Computed values

monoclinic HfO₂, carbon interstitial (Cᵢ), total magnetic moment 0 μB for q = +2 and 1 μB for q = +1 by DFT-HSE06 -> configuration coordinate displacement ΔQ for the +2/+1 transition 2.69 amu^½ Å, max. atomic displacement, +2/+1 0.16 Å